{"formula": "amorphous GaZnO_x (Ga/Zn = 1/2)", "case": "O atom (neighbours Zn at 1.90 Å (which has 4 O), Zn at 1.92 Å (4 O), Zn at 1.93 Å (4 O)), pristine structure from quench run 7, 1 eV line broadening, absolute energy scale set by the measured peak of ZnO", "xc": "LAK with a full core hole on r2SCAN geometries", "remark": "such values missed their lab check; a learned potential made the glass", "onset of the O K-edge absorption (where the cross-section reaches 0.25 Mb) [eV]": 531.34, "centroid of the O K-edge absorption (over 528 to 548 eV) [eV]": 538.34, "peak energy of the O K-edge absorption (1st of 3 peaks) [eV]": 532.9, "peak energy of the O K-edge absorption (2nd of 3 peaks) [eV]": 536.6, "peak energy of the O K-edge absorption (3rd of 3 peaks) [eV]": 541.3}
{"formula": "amorphous InGaO_x (In/Ga = 2/1)", "case": "O atom (neighbours Ga at 1.84 Å (which has 4 O), In at 2.19 Å (5 O), In at 2.44 Å (5 O), In at 2.44 Å (6 O); 2.33 Å from the defect) at an O vacancy (charge 0; the missing O was bonded to 2 In and 2 Ga; nearest metals Ga at 1.6 Å, In at 2.1 Å, Ga at 2.2 Å, In at 2.4 Å and Ga at 3.4 Å), broadening width 1 eV, energies corrected to reproduce the experimental peak in ZnO", "xc": "LAK with a full core hole on r2SCAN geometries", "remark": "such values missed their lab check; a learned potential made the glass; the structure isn't a minimum in HSE06", "onset of the O K-edge absorption (where the cross-section reaches 0.25 Mb) [eV]": 531.08, "centroid of the O K-edge absorption (over 528 to 548 eV) [eV]": 538.29, "peak energy of the O K-edge absorption (1st of 3 peaks) [eV]": 532.4, "peak energy of the O K-edge absorption (2nd of 3 peaks) [eV]": 537.6, "peak energy of the O K-edge absorption (3rd of 3 peaks) [eV]": 545.3}
{"formula": "amorphous In-Zn oxide (In:Zn = 1:5)", "case": "O atom (neighbours Zn at 1.94 Å (which has 4 O), Zn at 1.95 Å (4 O), Zn at 2.09 Å (5 O), In at 2.15 Å (5 O)), defect-free, quenched sample 4, 1 eV broadening, energy scale calibrated to ZnO's measured peak", "xc": "r2SCAN with half a core hole", "remark": "such values missed their lab check; a learned potential made the glass", "onset of the O K-edge absorption (where the cross-section reaches 0.25 Mb) [eV]": 531.49, "centroid of the O K-edge absorption (over 528 to 548 eV) [eV]": 538.84, "peak energy of the O K-edge absorption (1st of 3 peaks) [eV]": 534.4, "peak energy of the O K-edge absorption (2nd of 3 peaks) [eV]": 538.5, "peak energy of the O K-edge absorption (3rd of 3 peaks) [eV]": 542.7}
{"formula": "amorphous In-Ga-Zn oxide (In:Ga:Zn = 2:3:1)", "case": "O atom (neighbours Zn at 1.98 Å (which has 4 O), In at 2.11 Å (5 O), In at 2.11 Å (6 O)), defect-free, quenched sample 8, 1 eV broadening, energy scale calibrated to ZnO's measured peak", "xc": "LAK with a full core hole on r2SCAN geometries", "remark": "such values missed their lab check; a learned potential made the glass", "onset of the O K-edge absorption (where the cross-section reaches 0.25 Mb) [eV]": 531.09, "centroid of the O K-edge absorption (over 528 to 548 eV) [eV]": 538.09, "peak energy of the O K-edge absorption (1st of 4 peaks) [eV]": 532.2, "peak energy of the O K-edge absorption (2nd of 4 peaks) [eV]": 535.8, "peak energy of the O K-edge absorption (3rd of 4 peaks) [eV]": 537.6, "peak energy of the O K-edge absorption (4th of 4 peaks) [eV]": 540.1}
{"formula": "amorphous GaZnO_x (Ga/Zn = 1/1)", "case": "O atom (neighbours Ga at 1.92 Å (which has 4 O), Zn at 2.00 Å (4 O), Zn at 2.01 Å (4 O), Zn at 2.15 Å (4 O); 3.04 Å from the defect) at an O vacancy (charge 0; the missing O was bonded to 2 Ga and 1 Zn; nearest metals Ga at 1.7 Å, Zn at 1.9 Å, Ga at 2.9 Å, Ga at 3.0 Å and Ga at 3.6 Å), broadening width 1 eV, energies corrected to reproduce the experimental peak in ZnO", "xc": "r2SCAN with a full core hole", "remark": "such values missed their lab check; a learned potential made the glass; includes a lasting rearrangement of the glass", "onset of the O K-edge absorption (where the cross-section reaches 0.25 Mb) [eV]": 532.51, "centroid of the O K-edge absorption (over 528 to 548 eV) [eV]": 538.43, "peak energy of the O K-edge absorption (1st of 3 peaks) [eV]": 533.7, "peak energy of the O K-edge absorption (2nd of 3 peaks) [eV]": 535.1, "peak energy of the O K-edge absorption (3rd of 3 peaks) [eV]": 545.9}
{"formula": "amorphous In-Zn oxide (In:Zn = 2:1)", "case": "O atom (neighbours In at 2.07 Å (which has 6 O), In at 2.14 Å (5 O), In at 2.23 Å (6 O), In at 2.33 Å (6 O)), defect-free, quenched sample 6, 1 eV broadening, energy scale calibrated to ZnO's measured peak", "xc": "r2SCAN with half a core hole", "remark": "such values missed their lab check; a learned potential made the glass", "onset of the O K-edge absorption (where the cross-section reaches 0.25 Mb) [eV]": 531.50, "centroid of the O K-edge absorption (over 528 to 548 eV) [eV]": 538.53, "peak energy of the O K-edge absorption (1st of 2 peaks) [eV]": 533.6, "peak energy of the O K-edge absorption (2nd of 2 peaks) [eV]": 539.6}
{"formula": "amorphous InGaZnO4 (cooled at 3 K/ps)", "case": "O atom (neighbours Ga at 1.82 Å (which has 4 O), Zn at 1.98 Å (4 O), Zn at 2.02 Å (5 O), Zn at 2.11 Å (5 O)), defect-free, quenched sample 6, 1 eV broadening, energy scale calibrated to ZnO's measured peak", "xc": "LAK with a full core hole on r2SCAN geometries", "remark": "such values missed their lab check; a learned potential made the glass", "onset of the O K-edge absorption (where the cross-section reaches 0.25 Mb) [eV]": 532.28, "centroid of the O K-edge absorption (over 528 to 548 eV) [eV]": 539.01, "peak energy of the O K-edge absorption (1st of 3 peaks) [eV]": 534.5, "peak energy of the O K-edge absorption (2nd of 3 peaks) [eV]": 538.1, "peak energy of the O K-edge absorption (3rd of 3 peaks) [eV]": 542.7}
{"formula": "amorphous mixed oxide of indium, gallium and zinc in the atomic proportions 2:1:3", "case": "O atom (neighbours Ga at 1.81 Å (which has 4 O), Zn at 2.03 Å (4 O), In at 2.07 Å (5 O)), pristine structure from quench run 7, 1 eV line broadening, absolute energy scale set by the measured peak of ZnO", "xc": "r2SCAN with half a core hole", "remark": "such values missed their lab check; a learned potential made the glass", "onset of the O K-edge absorption (where the cross-section reaches 0.25 Mb) [eV]": 531.72, "centroid of the O K-edge absorption (over 528 to 548 eV) [eV]": 539.07, "peak energy of the O K-edge absorption (1st of 2 peaks) [eV]": 537.1, "peak energy of the O K-edge absorption (2nd of 2 peaks) [eV]": 540.1}
{"formula": "amorphous mixed oxide of indium, gallium and zinc in the atomic proportions 5:1:6", "case": "O atom (neighbours Zn at 2.01 Å (which has 4 O), Zn at 2.03 Å (4 O), In at 2.04 Å (5 O), In at 2.18 Å (6 O)), pristine structure from quench run 7, 1 eV line broadening, absolute energy scale set by the measured peak of ZnO", "xc": "r2SCAN with half a core hole", "remark": "such values missed their lab check; a learned potential made the glass", "onset of the O K-edge absorption (where the cross-section reaches 0.25 Mb) [eV]": 531.62, "centroid of the O K-edge absorption (over 528 to 548 eV) [eV]": 538.64, "peak energy of the O K-edge absorption (1st of 4 peaks) [eV]": 533.8, "peak energy of the O K-edge absorption (2nd of 4 peaks) [eV]": 536.0, "peak energy of the O K-edge absorption (3rd of 4 peaks) [eV]": 539.1, "peak energy of the O K-edge absorption (4th of 4 peaks) [eV]": 541.7}
{"formula": "amorphous GaZnO_x (Ga/Zn = 5/1)", "case": "O atom (neighbours Ga at 1.81 Å (which has 4 O), Ga at 1.90 Å (3 O), Zn at 1.96 Å (4 O); 3.1 Å from the defect) at an O vacancy (charge 0; the missing O was bonded to 3 Ga; nearest metals Ga at 1.5 Å, Ga at 1.5 Å, Ga at 2.4 Å, Ga at 2.9 Å and Ga at 3.3 Å), broadening width 1 eV, energies corrected to reproduce the experimental peak in ZnO", "xc": "r2SCAN with a full core hole", "remark": "such values missed their lab check; a learned potential made the glass", "onset of the O K-edge absorption (where the cross-section reaches 0.25 Mb) [eV]": 532.39, "centroid of the O K-edge absorption (over 528 to 548 eV) [eV]": 538.73, "peak energy of the O K-edge absorption (1st of 3 peaks) [eV]": 535.0, "peak energy of the O K-edge absorption (2nd of 3 peaks) [eV]": 537.4, "peak energy of the O K-edge absorption (3rd of 3 peaks) [eV]": 547.3}
{"formula": "Ga₂O₃ in the amorphous phase", "case": "O atom (neighbours Ga at 1.86 Å (which has 5 O), Ga at 1.88 Å (4 O), Ga at 2.01 Å (4 O); 2.1 Å from the defect) at an O vacancy (charge +2; the missing O was bonded to 3 Ga; nearest metals Ga at 1.9 Å, Ga at 2.2 Å, Ga at 2.9 Å, Ga at 3.0 Å and Ga at 3.2 Å), broadening width 1 eV, energies corrected to reproduce the experimental peak in ZnO", "xc": "r2SCAN with half a core hole", "remark": "such values missed their lab check; a learned potential made the glass; includes a lasting rearrangement of the glass", "onset of the O K-edge absorption (where the cross-section reaches 0.25 Mb) [eV]": 532.75, "centroid of the O K-edge absorption (over 528 to 548 eV) [eV]": 539.06, "peak energy of the O K-edge absorption (1st of 4 peaks) [eV]": 534.8, "peak energy of the O K-edge absorption (2nd of 4 peaks) [eV]": 537.7, "peak energy of the O K-edge absorption (3rd of 4 peaks) [eV]": 539.6, "peak energy of the O K-edge absorption (4th of 4 peaks) [eV]": 542.9}
{"formula": "amorphous mixed oxide of indium, gallium and zinc in the atomic proportions 3:1:1", "case": "O atom (neighbours In at 2.04 Å (which has 4 O), In at 2.12 Å (5 O), In at 2.15 Å (5 O); 2.58 Å from the defect) at an O vacancy (charge +2; the missing O was bonded to 3 In; nearest metals In at 2.4 Å, In at 2.5 Å, In at 3.0 Å, Zn at 3.1 Å and In at 3.2 Å), broadening width 1 eV, energies corrected to reproduce the experimental peak in ZnO", "xc": "LAK with a full core hole on r2SCAN geometries", "remark": "such values missed their lab check; a learned potential made the glass", "onset of the O K-edge absorption (where the cross-section reaches 0.25 Mb) [eV]": 531.16, "centroid of the O K-edge absorption (over 528 to 548 eV) [eV]": 538.27, "peak energy of the O K-edge absorption (1st of 2 peaks) [eV]": 532.4, "peak energy of the O K-edge absorption (2nd of 2 peaks) [eV]": 536.9}
{"formula": "amorphous mixed oxide of indium, gallium and zinc in the atomic proportions 1:4:1", "case": "O atom (neighbours Ga at 1.84 Å (which has 4 O), Ga at 1.89 Å (5 O), Ga at 2.22 Å (5 O); 3.43 Å from the defect) at an O vacancy (charge 0; the missing O was bonded to 3 Ga; nearest metals Ga at 1.5 Å, Ga at 1.6 Å, Ga at 2.6 Å, Ga at 3.5 Å and Zn at 3.5 Å), broadening width 1 eV, energies corrected to reproduce the experimental peak in ZnO", "xc": "r2SCAN with half a core hole", "remark": "such values missed their lab check; a learned potential made the glass", "onset of the O K-edge absorption (where the cross-section reaches 0.25 Mb) [eV]": 532.13, "centroid of the O K-edge absorption (over 528 to 548 eV) [eV]": 539.00, "peak energy of the O K-edge absorption (1st of 3 peaks) [eV]": 534.1, "peak energy of the O K-edge absorption (2nd of 3 peaks) [eV]": 538.5, "peak energy of the O K-edge absorption (3rd of 3 peaks) [eV]": 545.7}
{"formula": "amorphous Ga-Zn oxide (Ga:Zn = 2:1)", "case": "O atom (neighbours Ga at 1.84 Å (which has 4 O), Zn at 1.95 Å (4 O), Ga at 1.96 Å (5 O)), defect-free, quenched sample 8, 1 eV broadening, energy scale calibrated to ZnO's measured peak", "xc": "LAK with a full core hole on r2SCAN geometries", "remark": "such values missed their lab check; a learned potential made the glass", "onset of the O K-edge absorption (where the cross-section reaches 0.25 Mb) [eV]": 532.21, "centroid of the O K-edge absorption (over 528 to 548 eV) [eV]": 538.67, "peak energy of the O K-edge absorption (1st of 2 peaks) [eV]": 533.9, "peak energy of the O K-edge absorption (2nd of 2 peaks) [eV]": 538.3}
{"formula": "amorphous mixed oxide of indium, gallium and zinc in the atomic proportions 4:1:1", "case": "hydroxyl's O at interstitial H (charge +1)", "xc": "r2SCAN with a full core hole", "remark": "such values missed their lab check; a learned potential made the glass; some sites aren't minima in HSE06; some sites include a lasting rearrangement of the glass", "onset of the O K-edge absorption (where the cross-section reaches 0.25 Mb, with 1 eV broadening, calibrated to ZnO's measured peak, mean over the 6 sites where it's bonded to 2 In and 1 Zn) [eV]": 533.23, "onset of the O K-edge absorption (where the cross-section reaches 0.25 Mb, with 1 eV broadening, calibrated to ZnO's measured peak, mean over the 11 sites where it's bonded to 3 In) [eV]": 533.18, "centroid of the O K-edge absorption (over 528 to 548 eV, with 1 eV broadening, calibrated to ZnO's measured peak, mean over 30 sites) [eV]": 539.32, "centroid of the O K-edge absorption (over 528 to 548 eV, with 1 eV broadening, calibrated to ZnO's measured peak, lowest of 30 sites) [eV]": 538.73, "centroid of the O K-edge absorption (over 528 to 548 eV, with 1 eV broadening, calibrated to ZnO's measured peak, highest of 30 sites) [eV]": 539.90, "scatter (1σ) of the centroid of the O K-edge absorption (over 30 sites) [eV]": 0.28}
{"formula": "amorphous GaZnO_x (Ga/Zn = 1/5)", "case": "O atom (neighbours Ga at 1.87 Å (which has 4 O), Zn at 1.89 Å (3 O), Zn at 1.99 Å (4 O), Zn at 2.37 Å (4 O); 2.66 Å from the defect) at an O vacancy (charge +2; the missing O was bonded to 1 Ga and 2 Zn; nearest metals Zn at 2.2 Å, Zn at 2.3 Å, Ga at 2.7 Å, Ga at 3.1 Å and Zn at 3.3 Å), broadening width 1 eV, energies corrected to reproduce the experimental peak in ZnO", "xc": "r2SCAN with half a core hole", "remark": "such values missed their lab check; a learned potential made the glass; includes a lasting rearrangement of the glass", "onset of the O K-edge absorption (where the cross-section reaches 0.25 Mb) [eV]": 532.06, "centroid of the O K-edge absorption (over 528 to 548 eV) [eV]": 539.15, "peak energy of the O K-edge absorption (1st of 3 peaks) [eV]": 534.7, "peak energy of the O K-edge absorption (2nd of 3 peaks) [eV]": 538.0, "peak energy of the O K-edge absorption (3rd of 3 peaks) [eV]": 542.1}
{"formula": "amorphous InZnO_x (In/Zn = 5/1)", "case": "O atom (neighbours In at 2.11 Å (which has 5 O), In at 2.13 Å (6 O), In at 2.30 Å (5 O), In at 2.38 Å (6 O); 1.7 Å from the defect) at an O vacancy (charge +2; the missing O was bonded to 3 In; nearest metals In at 2.0 Å, In at 2.3 Å, In at 2.7 Å, In at 3.2 Å and In at 3.3 Å), broadening width 1 eV, energies corrected to reproduce the experimental peak in ZnO", "xc": "LAK with a full core hole on r2SCAN geometries", "remark": "such values missed their lab check; a learned potential made the glass", "onset of the O K-edge absorption (where the cross-section reaches 0.25 Mb) [eV]": 531.35, "centroid of the O K-edge absorption (over 528 to 548 eV) [eV]": 537.99, "peak energy of the O K-edge absorption (1st of 4 peaks) [eV]": 532.8, "peak energy of the O K-edge absorption (2nd of 4 peaks) [eV]": 537.6, "peak energy of the O K-edge absorption (3rd of 4 peaks) [eV]": 540.6, "peak energy of the O K-edge absorption (4th of 4 peaks) [eV]": 545.6}
{"formula": "amorphous mixed oxide of indium, gallium and zinc in the atomic proportions 5:1:3", "case": "O atom (neighbours Ga at 1.84 Å (which has 4 O), Zn at 1.94 Å (4 O), Zn at 2.20 Å (5 O), Zn at 2.40 Å (5 O); 3.26 Å from the defect) at an O vacancy (charge +2; the missing O was bonded to 2 In and 2 Zn; nearest metals Zn at 2.4 Å, In at 2.6 Å, Zn at 2.6 Å, In at 2.7 Å and In at 3.3 Å), broadening width 1 eV, energies corrected to reproduce the experimental peak in ZnO", "xc": "r2SCAN with a full core hole", "remark": "such values missed their lab check; a learned potential made the glass; includes a lasting rearrangement of the glass", "onset of the O K-edge absorption (where the cross-section reaches 0.25 Mb) [eV]": 531.50, "centroid of the O K-edge absorption (over 528 to 548 eV) [eV]": 538.29, "peak energy of the O K-edge absorption (1st of 2 peaks) [eV]": 534.8, "peak energy of the O K-edge absorption (2nd of 2 peaks) [eV]": 537.7}
{"formula": "amorphous InGaO_x (In/Ga = 1/5)", "case": "O atom (neighbours Ga at 1.83 Å (which has 4 O), Ga at 1.95 Å (5 O), Ga at 2.00 Å (4 O), In at 2.62 Å (6 O)), pristine structure from quench run 5, 1 eV line broadening, absolute energy scale set by the measured peak of ZnO", "xc": "r2SCAN with half a core hole", "remark": "such values missed their lab check; a learned potential made the glass", "onset of the O K-edge absorption (where the cross-section reaches 0.25 Mb) [eV]": 532.55, "centroid of the O K-edge absorption (over 528 to 548 eV) [eV]": 539.30, "peak energy of the O K-edge absorption (1st of 3 peaks) [eV]": 535.3, "peak energy of the O K-edge absorption (2nd of 3 peaks) [eV]": 541.0, "peak energy of the O K-edge absorption (3rd of 3 peaks) [eV]": 542.9}
{"formula": "amorphous mixed oxide of indium, gallium and zinc in the atomic proportions 1:1:2", "case": "O atom (neighbours Zn at 1.82 Å (which has 4 O), Zn at 1.91 Å (4 O), In at 2.14 Å (6 O)), pristine structure from quench run 8, 1 eV line broadening, absolute energy scale set by the measured peak of ZnO", "xc": "LAK with a full core hole on r2SCAN geometries", "remark": "such values missed their lab check; a learned potential made the glass", "onset of the O K-edge absorption (where the cross-section reaches 0.25 Mb) [eV]": 531.41, "centroid of the O K-edge absorption (over 528 to 548 eV) [eV]": 538.54, "peak energy of the O K-edge absorption (1st of 6 peaks) [eV]": 533.0, "peak energy of the O K-edge absorption (2nd of 6 peaks) [eV]": 535.0, "peak energy of the O K-edge absorption (3rd of 6 peaks) [eV]": 536.8, "peak energy of the O K-edge absorption (4th of 6 peaks) [eV]": 539.9}
{"formula": "amorphous InGaO_x (In/Ga = 1/2)", "case": "O atom (neighbours Ga at 1.82 Å (which has 4 O), Ga at 1.91 Å (5 O), In at 2.12 Å (6 O)), pristine structure from quench run 6, 1 eV line broadening, absolute energy scale set by the measured peak of ZnO", "xc": "LAK with a full core hole on r2SCAN geometries", "remark": "such values missed their lab check; a learned potential made the glass", "onset of the O K-edge absorption (where the cross-section reaches 0.25 Mb) [eV]": 532.12, "centroid of the O K-edge absorption (over 528 to 548 eV) [eV]": 539.09, "peak energy of the O K-edge absorption (1st of 3 peaks) [eV]": 534.3, "peak energy of the O K-edge absorption (2nd of 3 peaks) [eV]": 538.5, "peak energy of the O K-edge absorption (3rd of 3 peaks) [eV]": 541.1}
{"formula": "amorphous mixed oxide of indium, gallium and zinc in the atomic proportions 1:3:6", "case": "O atom (neighbours Zn at 1.92 Å (which has 4 O), Zn at 2.03 Å (5 O), Zn at 2.08 Å (4 O), In at 2.24 Å (6 O)), pristine structure from quench run 5, 1 eV line broadening, absolute energy scale set by the measured peak of ZnO", "xc": "LAK with a full core hole on r2SCAN geometries", "remark": "such values missed their lab check; a learned potential made the glass", "onset of the O K-edge absorption (where the cross-section reaches 0.25 Mb) [eV]": 531.82, "centroid of the O K-edge absorption (over 528 to 548 eV) [eV]": 538.30, "peak energy of the O K-edge absorption (1st of 2 peaks) [eV]": 533.9, "peak energy of the O K-edge absorption (2nd of 2 peaks) [eV]": 537.9}
{"formula": "amorphous mixed oxide of indium, gallium and zinc in the atomic proportions 2:1:2", "case": "O atom (neighbours Ga at 1.98 Å (which has 5 O), Zn at 2.00 Å (4 O), In at 2.10 Å (5 O), Zn at 2.13 Å (5 O)), pristine structure from quench run 6, 1 eV line broadening, absolute energy scale set by the measured peak of ZnO", "xc": "r2SCAN with half a core hole", "remark": "such values missed their lab check; a learned potential made the glass", "onset of the O K-edge absorption (where the cross-section reaches 0.25 Mb) [eV]": 531.63, "centroid of the O K-edge absorption (over 528 to 548 eV) [eV]": 538.90, "peak energy of the O K-edge absorption (1st of 2 peaks) [eV]": 535.4, "peak energy of the O K-edge absorption (2nd of 2 peaks) [eV]": 540.1}
{"formula": "amorphous In-Zn oxide (In:Zn = 1:2)", "case": "O atom (neighbours Zn at 1.96 Å (which has 4 O), Zn at 2.00 Å (4 O), Zn at 2.04 Å (4 O), In at 2.30 Å (6 O)), defect-free, quenched sample 2, 1 eV broadening, energy scale calibrated to ZnO's measured peak", "xc": "LAK with a full core hole on r2SCAN geometries", "remark": "such values missed their lab check; a learned potential made the glass", "onset of the O K-edge absorption (where the cross-section reaches 0.25 Mb) [eV]": 531.76, "centroid of the O K-edge absorption (over 528 to 548 eV) [eV]": 538.00, "peak energy of the O K-edge absorption (1st of 3 peaks) [eV]": 534.1, "peak energy of the O K-edge absorption (2nd of 3 peaks) [eV]": 536.5, "peak energy of the O K-edge absorption (3rd of 3 peaks) [eV]": 543.5}